First-principles data

When monoclinic Ni8Ge3Si5 (Cm, #8) (-0.8% uniaxial strain along [010]) is calculated with DFT (PBEsol), the electronic density of states near the Fermi level (within about 0.4 eV) is 0.288 states/eV per atom, the ΔE vs. the undeformed cell is 0.320 meV atom⁻¹ and the longitudinal stress in uniaxial tension (+) or compression (−) is -0.897 GPa. When V2WC3 (P-62c) (on the lattice of V2WN3) is calculated with LAK, the electronic density of states near the Fermi level (within about 0.4 eV) is 0.721 states/eV per atom.